First-principles data

SnTeS4 (Pmn21, orthorhombic), ultrathin sheet, 3 layers by HSE06+D3(BJ) -> computed smallest direct gap 1.578 eV, hole mass (harmonic mean over directions) 0.521 m_e
TeSe2 (R-3m, rhombohedral), ultrathin sheet, 5 layers by HSE06+D3 -> computed smallest direct gap 0.824 eV
Ga3InSe3S (Pm, monoclinic), ultrathin sheet, 1 layer by GW (G0W0 from PBEsol) -> computed smallest direct gap 3.410 eV
CsSrCl3 (P4/mbm) by MS1 -> computed smallest direct gap 6.131 eV
NbOBr2 (P-1, triclinic), ultrathin sheet, 1 layer by HSE06+D3(BJ) -> computed smallest direct gap 2.059 eV
MgLiH3 (11-20) (R-3, rhombohedral), 9.9 Å film by DFT-HSE06 -> computed smallest direct gap 4.616 eV
LaCaPTe (11-20) (R3m, rhombohedral), 6.5 Å film by HSE12 -> computed smallest direct gap 1.411 eV
Al3GaBAs5 (11-20) (R3m, rhombohedral), 7.8 Å film by DFT (LDA) -> computed smallest direct gap 1.058 eV
Ga5P3Sb2 (0 1 0) (Imm2, orthorhombic), 10.1 Å film by DFT-HSE06 -> computed smallest direct gap 1.461 eV
NaAlSe2 (C2/m), (001) surface, 11.3 Å film by DFT-HSE06 -> computed smallest direct gap 3.711 eV
Ga4Se3S (Pmc21), sheet, 1 layer by HSE06+D3 -> computed smallest direct gap 3.057 eV
MgSrGe (Pnma, orthorhombic) by HISS -> computed smallest direct gap 0.530 eV
CuScOS (R-3m, rhombohedral) by DFT-r2SCAN -> computed smallest direct gap 1.929 eV
PdP2S6 (C2) by HSE06+D3 -> computed smallest direct gap 1.615 eV, hole mass (harmonic mean over directions) 0.811 m_e
LaHS2 (1 1 0) (P21/m, monoclinic), 10.1 Å film by optB88-vdW -> computed smallest direct gap 2.515 eV
CdZn3S3Te (Cm) by HSE12s -> computed smallest direct gap 1.268 eV